| crystal | space group | case | theory | density of states within about 0.4 eV of the Fermi level [states/eV per atom] |
|---|---|---|---|---|
| La2Pt4GaAl3 | P-4m2 | neutral H interstitial, 40-atom cell | MVS | 0.638 |